[r2SCAN meta-GGA] HfCuZn4 in Cmmm: average DOS within approximately ±0.4 eV of the Fermi level = 0.351 states/eV per atom
[HSE06 hybrid DFT] Pd3Ag2Sn in P2/m, (001) surface, 13.9 Å film: computed band gap E_g = 0.0 eV